1. HgB2SnO6 in R-3: SevenNet-l3i5 (machine-learned potential) atomic volume 12 Å3/atom
2. WRh3 in P63/mmc, Pd substituting for Rh, 1 in 18: r2SCAN unit-cell parameter a 5.473 Å, cell length c 4.347 Å, average bond length at the dopant site (12 nearest neighbors) 2.726 Å, relative change in mean atomic volume 0.318 %
3. HfTi3Cu2 in P4mm, neutral Hf-on-Cu antisite (13-fold site), 24-atom cell, from the pure elements: r2SCAN+rVV10+SOC E_form 2.1 eV
4. B11 AgTi, Bi_Ti, 1/16 substitution: LDA (remark: doubtful: it includes the strain energy of another functional's geometry) substitution energy E_sub 0.8 eV
5. AuPdTi4 in P4/mmm: PBEsol near-Fermi-level density of states (DOS, window half-width ≈ 0.4 eV) 0.766 states/eV per atom, arithmetic mean of the Voigt and Reuss shear moduli 54.66 GPa, VRH Young's modulus 146.3 GPa, C11 228.4 GPa, C12 96.75 GPa, C13 139.1 GPa
6. (100)-oriented NNiSiSr surface in P4/nmm, d_slab = 7.5 Å: r2SCAN surface energy σ 1.3 J/m2
7. Cd4NbTa5 in Cmmm: MS-PBEl (remark: doubtful: it includes the strain energy of another functional's geometry) ΔE_f 0.2 eV per atom
8. (100)-oriented As2CaY2 surface in P4/mbm, d_slab = 7.8 Å: sX-LDA (remark: doubtful: this k-mesh is coarse for a metal) valence band maximum below the vacuum level 3.6 eV
9. Au2InZn2 in P4/mbm, v_In^×, 30-atom supercell, elemental reference states: PBEsol E_form 0.2 eV
10. CMgNiRh2 in P4/mmm, Ag_Rh, 1/12 substitution: HSE06 near-Fermi-level density of states (DOS, window half-width ≈ 0.4 eV) 0.256 states/eV per atom
11. PtCu5Zn6 in Immm, neutral Cu-on-Zn antisite (next to 7 Cu, 1 Pt and 4 Zn), 36-atom cell, from the pure elements: PET-OMAD-S (machine-learned potential) E_form 0.2 eV
12. La4AgAu3Si4 in Imm2: r2SCAN D_calc 8.062 g/cm³, average nearest-neighbour interatomic distance 2.779 Å, unit-cell parameter a 4.398 Å, lattice constant b 16.82 Å, cell length c 7.610 Å, mean interatomic distance between gold and its 3 nearest neighbouring atoms 2.534 Å
13. NaCl-type SZn: r2SCAN (remark: doubtful: the gap is so narrow that the bands may be crossed or inverted) computed band-gap energy 0.1 eV [experiment: SZn (phase not stated): band gap = 3.66 eV (300 K)]
14. (100)-oriented tetragonal BCr surface, d_slab = 5.8 Å: PBEsol near-Fermi-level density of states (DOS, window half-width ≈ 0.2 eV) 0.745 states/eV per atom, spin polarization near the Fermi level 9.02 %, maximum local spin moment 1.351 Bohr magnetons
15. Mn4AuSiC2 in P-6m2, neutral Si-on-Au antisite, 32-atom cell: r2SCAN+rVV10 near-Fermi-level density of states (DOS, window half-width ≈ 0.4 eV) 0.485 states/eV per atom, spin polarization near the Fermi level -37.26 %, total spin moment m_s of the cell 39.11 Bohr magnetons, maximum local spin moment 2.659 Bohr magnetons
16. Cd3Se4Zn in P-43m: vdW-DF-cx computed largest eigenvalue gap in the neighborhood of the Fermi level 0.751 eV, computed ε(lowest unoccupied) − ε(highest occupied) 0.751 eV
17. (100)-oriented Ge2Sn surface in C2/m, 12.6 Å film with H-terminated surfaces: r2SCAN valence band maximum below the vacuum level 4.4 eV
18. H6IrNaPb in F-43m, Bi_Pb, 1/4 substitution: AM05 (remark: doubtful) total spin moment m_s of the cell 0.174 Bohr magnetons, maximum local spin moment 0.037 Bohr magnetons
19. CHf4N2 in I-4m2, Cl_N (site 1 of 2), 1/10 substitution: r2SCAN near-Fermi-level density of states (DOS, window half-width ≈ 0.4 eV) 0.448 states/eV per atom
20. O8P2RuSr in C2/m: CAM-B3LYP computed ε(lowest unoccupied) − ε(highest occupied) 5.357 eV, maximum local spin moment 1.336 Bohr magnetons
21. AsCoFePPd2 in I212121: AM05 (remark: doubtful: it includes the strain energy of another functional's geometry) ΔE_f -0.5 eV per atom
22. PdAu7 in Fm-3m: r2SCAN ΔE_f 0.0 eV per atom
23. SZr3 in P1, S_i^×, S-rich limit, 32-atom supercell: HSE06 (remark: doubtful: it includes the strain energy of another functional's geometry) E_form -0.7 eV
24. Hf4MnFe3 in P4/mmm, neutral Hf-on-Mn antisite, 32-atom cell: MVS near-Fermi-level density of states (DOS, window half-width ≈ 0.4 eV) 0.937 states/eV per atom, spin polarization near the Fermi level -32.29 %, total spin moment m_s of the cell 12.73 Bohr magnetons, maximum local spin moment 2.785 Bohr magnetons